Q: What does r²SCAN+rVV10 give for MoTeCl3O2F3 (space group Cm, no. 8)?
A: The bulk modulus B is 20 GPa.

Q: What does r2SCAN give for the Ca-La-Ir compound Ca4LaIr (space group I4/m, no. 87)?
A: The formation enthalpy is -0.3 eV atom⁻¹.